Calculated properties

Q: What does LDA give for the neutral point defect V(In) (next to 2 As and 2 P) in orthorhombic Ga5In3P5As3 [No. 25] (32-site supercell, all Δμ = 0 relative to the elemental phases) (remark: doubtful: it includes the strain energy of another functional's geometry)?
A: The formation energy E_f is 2.50 eV.

Task: estimate the HSE06 result for a neutral In interstitial in La3Rh2In3 [P31m] (24-atom cell, from the pure elements) (remark: doubtful: it includes the strain energy of another functional's geometry).
Answer: formation energy E_f -0.52 eV